First-principles data

crystal & symmetry & system & theory & remark & magnetic moment per atom [μ_B/atom] \\
\hline
Ti5Co3Al2 & P4/mmm & (110) surface, 4.0 Å film & DFT-PBEsol & - & 0.11 \\
MnPt2Zn8 & Immm & - & HISS & not the ground state & 0.36 \\
(010) Mn6Rh5Pd surface & Cmmm & thickness t = 19.1 Å & DFT-HSE06 & - & 2.41 \\
(11-20) YMnC2 surface & P63/mmc & thickness t = 8.4 Å & DFT-PBEsol & doubtful & 0.28 \\
(100) Fe5Ni7 surface & C2/m & thickness t = 5.3 Å & DFT-r2SCAN & - & 1.73 \\
(100) CoPt2 surface & I4/mmm & thickness t = 6.7 Å & DFT-HSE06 & - & 0.94 \\
(0001) MgCoO3 surface & R-3 & thickness t = 4.5 Å & HSE03 & - & 0.20 \\
Ti2WCo3AlGe2 & Pm & - & optB88-vdW & - & 0.05 \\
MnPdNi & P-6m2 & - & DFT-HSE06 & - & 1.80 \\
(110) FeBi2F8 surface & C2/m & thickness t = 11.5 Å & DFT-HSE06 & - & 0.36 \\
(11-20) Mn4AlC2As surface & P-6m2 & thickness t = 7.3 Å & DFT-HSE06 & - & 1.41 \\
Mn5FePt2Ni8 & P-1 & - & DFT-HSE06 & - & 1.82 \\
FeCoPtNi & R3m & (11-20) surface, 3.9 Å film & DFT-r2SCAN & - & 1.57 \\
(100) YMnFeSi2 surface & I-4m2 & thickness t = 7.7 Å & DFT-HSE06 & - & 1.15 \\
(010) FeCo5 surface & Cmmm & thickness t = 5.3 Å & DFT-PBEsol & - & 1.87 \\
(10-11) Co surface & P6/mmm & thickness t = 9.8 Å & TM & - & 1.75 \\
TiCo3 & - & (0001) film, approx. thickness 8 Å, Pt instead of the outermost Ti & BEEF-vdW & doubtful & 0.96 \\
(100) TbRu2P2 surface & I4/mmm & thickness t = 6.0 Å & DFT-PBEsol & - & 1.18 \\
MnCo2Bi3S6 & C2/m & - & DFT-PBEsol & - & 0.18 \\
Mn2Fe3Co2 & C2/m & - & DFT-r2SCAN & - & 2.71 \\
FePt3Ga & C2/c & (010) surface, 21.7 Å film & HSEsol & - & 0.83 \\
MoFe2Al & Fm-3m & - & PBEsol+SOC & not the ground state & 0.20 \\
(11-20) Co2Cu5 surface & R-3m & thickness t = 3.7 Å & DFT (LDA) & - & 0.51 \\
NdRh2P2 & P4/nmm & - & mBEEF & doubtful: the cell isn't fully relaxed & 0.68 \\